Simulation summary

transition-state theory on rev-vdW-DF2//r²SCAN+rVV10 predicts that the reaction AsH3(g) + H* → AsH2* + H2(g) (exchange with a surface group; the two bonds swap partners) at a surface Ge atom next to Ge on H-terminated Si(001)-(2×1) (2.36 nm² cell) (remark: not checked against measurements) has a log10 of the rate of crossing the barrier in s⁻¹ (from the gas at 1 Torr, per free site, 400 °C) of -8.2, a log10 of the rate of crossing the barrier in s⁻¹ (from the gas at 1 Torr, per free site, 600 °C) of -5.5, a log10 of the rate of crossing the barrier in s⁻¹ (from the gas at 1 Torr, per free site, 800 °C) of -3.8 and a log10 of the rate of crossing the barrier in s⁻¹ (from the gas at 1 Torr, per free site, 1000 °C) of -2.6.
transition-state theory on ωB97M-V//r²SCAN+rVV10 gives the reaction Ge-H* + HfCl4 → Ge-HfCl3* + HCl (ligand exchange on a hydrogen-ended surface) on Ge(100)-(2×1), with one H on each dimer atom (1.28 nm² cell) (remark: not checked against measurements; the products lie above the transition state) a log10 of the rate of crossing the barrier in s⁻¹ (from the gas at 1 Torr, per free site, 100 °C) of -12.8, a log10 of the rate of crossing the barrier in s⁻¹ (from the gas at 1 Torr, per free site, 200 °C) of -9.7, a log10 of the rate of crossing the barrier in s⁻¹ (from the gas at 1 Torr, per free site, 300 °C) of -7.7, a log10 of the rate of crossing the barrier in s⁻¹ (from the gas at 1 Torr, per free site, 400 °C) of -6.3, a log10 of the rate constant of crossing the barrier in s⁻¹ (from the adsorbed state, 100 °C) of -9.5 and a log10 of the rate constant of crossing the barrier in s⁻¹ (from the adsorbed state, 200 °C) of -4.7.
transition-state theory on ωB97M-V//r²SCAN+rVV10 predicts that the reaction SiH4(g) + H* → SiH3* + H2(g) (exchange with a surface group; the molecule's Si atom gives one of its own H atoms to the leaving group, and takes the surface's) at a surface Si atom on biaxially strained H-covered Si(001)-(2×1), ε = +1.5% (2.44 nm² cell) (remark: not checked against measurements) has a log10 of the rate of crossing the barrier in s⁻¹ (from the gas at 1 Torr, per free site, 400 °C) of -11.9, a log10 of the rate of crossing the barrier in s⁻¹ (from the gas at 1 Torr, per free site, 600 °C) of -7.9, a log10 of the rate of crossing the barrier in s⁻¹ (from the gas at 1 Torr, per free site, 800 °C) of -5.2, a log10 of the rate of crossing the barrier in s⁻¹ (from the gas at 1 Torr, per free site, 1000 °C) of -3.4, a log10 of the rate constant of crossing the barrier in s⁻¹ (from the adsorbed state, 400 °C) of -5.0 and a log10 of the rate constant of crossing the barrier in s⁻¹ (from the adsorbed state, 600 °C) of -0.6.
transition-state theory on HSE06-D3(BJ)//r²SCAN+rVV10 gives the reaction W(CO)6 → W(CO)5* + CO (neutral ligand's displacement) on hydroxylated α-cristobalite SiO2(101) with 4.9 single silanols per nm² (1.63 nm² cell) (remark: not checked against measurements) a log10 of the rate of crossing the barrier in s⁻¹ (from the gas at 1 Torr, per free site, 100 °C) of -12.1, a log10 of the rate of crossing the barrier in s⁻¹ (from the gas at 1 Torr, per free site, 200 °C) of -9.4, a log10 of the rate of crossing the barrier in s⁻¹ (from the gas at 1 Torr, per free site, 300 °C) of -7.6, a log10 of the rate of crossing the barrier in s⁻¹ (from the gas at 1 Torr, per free site, 400 °C) of -6.3, a log10 of the rate constant of crossing the barrier in s⁻¹ (from the adsorbed state, 100 °C) of -7.6 and a log10 of the rate constant of crossing the barrier in s⁻¹ (from the adsorbed state, 200 °C) of -3.3.
transition-state theory on rev-vdW-DF2//r²SCAN+rVV10 predicts that the reaction PH3(g) + CH3* → PH2* + CH4(g) (exchange with a surface group; the molecule's H atom bonds to the surface group's C atom, and the rest of the molecule stays on the surface) at a surface Ga atom on otherwise clean GaAs(001)-c(4×4)α (a neighbouring As bears H, the dimer is the middle one of its block, 1.28 nm² cell) (remark: not checked against measurements) has a log10 of the rate of crossing the barrier in s⁻¹ (from the gas at 1 Torr, per free site, 400 °C) of -4.6, a log10 of the rate of crossing the barrier in s⁻¹ (from the gas at 1 Torr, per free site, 550 °C) of -3.3, a log10 of the rate of crossing the barrier in s⁻¹ (from the gas at 1 Torr, per free site, 700 °C) of -2.4, a log10 of the rate constant of crossing the barrier in s⁻¹ (from the adsorbed state, 400 °C) of 1.9, a log10 of the rate constant of crossing the barrier in s⁻¹ (from the adsorbed state, 550 °C) of 3.8 and a log10 of the rate constant of crossing the barrier in s⁻¹ (from the adsorbed state, 700 °C) of 5.1.
transition-state theory on RPBE//r²SCAN+rVV10 predicts that the reaction AsH3(g) → AsH2* + H* (dissociative adsorption; AsH2 goes to the Ga atom and H to the P atom) at two bonded surface atoms (bare Ga and bare P) on pristine GaP(110) (1.25 nm² cell) (remark: r2SCAN+rVV10 missed its lab check on barriers) has a log10 of the rate of crossing the barrier in s⁻¹ (from the gas at 1 Torr, per free site, 400 °C) of -4.5, a log10 of the rate of crossing the barrier in s⁻¹ (from the gas at 1 Torr, per free site, 550 °C) of -3.1 and a log10 of the rate of crossing the barrier in s⁻¹ (from the gas at 1 Torr, per free site, 700 °C) of -2.2.
transition-state theory on r²SCAN+rVV10 gives the etch step CH3F(g) → CH3 (on 3 Cu) + F (on 3 Cu) (CH3F breaking its C-F bond) on bare copper (111) facet (0.88 nm² cell) (remark: not checked against measurements) a log10 of the rate of crossing the barrier in s⁻¹ (from the gas at 1 Torr, per free site, 25 °C) of -12.2, a log10 of the rate of crossing the barrier in s⁻¹ (from the gas at 1 Torr, per free site, 250 °C) of -5.2, a log10 of the rate of crossing the barrier in s⁻¹ (from the gas at 1 Torr, per free site, 600 °C) of -1.2, a log10 of the rate constant of crossing the barrier in s⁻¹ (from the adsorbed state, 25 °C) of -6.5, a log10 of the rate constant of crossing the barrier in s⁻¹ (from the adsorbed state, 250 °C) of 2.1 and a log10 of the rate constant of crossing the barrier in s⁻¹ (from the adsorbed state, 600 °C) of 6.7.
transition-state theory on RPBE//r²SCAN+rVV10 predicts that the reaction GeH4(g) → GeH3* + H* (dissociative adsorption; GeH3 goes to the C atom and H to the Si atom) at an atom of a step's edge and the lower terrace's nearest (bare C and bare Si) on otherwise hydrogen-covered (0001) face of 4H-SiC with bilayer steps (2.62 nm² cell) (remark: r2SCAN+rVV10 missed its lab check on barriers; a barrierless path may exist; a lower path may exist) has a log10 of the rate of crossing the barrier in s⁻¹ (from the gas at 1 Torr, per free site, 1100 °C) of 1.9, a log10 of the rate of crossing the barrier in s⁻¹ (from the gas at 1 Torr, per free site, 1350 °C) of 2.3 and a log10 of the rate of crossing the barrier in s⁻¹ (from the gas at 1 Torr, per free site, 1600 °C) of 2.5.
transition-state theory on HSE06-D3(BJ)//r²SCAN+rVV10 with a ωB97M-V cluster correction predicts that the etch step (*N)ZrF3 + HF(g) → *NH + ZrF4(g) (HF breaking the last Zr-N back bond; once the site has reacted with 2 HF; Zr in place of the reacting Si atom; the site also has a dative bond to *NH2) on β-phase Si3N4 (0001) surface functionalized with NH2 at 6.0 groups/nm² and NH at 6.0 groups/nm² (1.50 nm² cell) (remark: r2SCAN+rVV10 missed its lab check on barriers; the products lie above the transition state) has a log10 of the rate of crossing the barrier in s⁻¹ (from the gas at 1 Torr, per free site, 250 °C) of -1.4 and a log10 of the rate of crossing the barrier in s⁻¹ (from the gas at 1 Torr, per free site, 600 °C) of 0.2.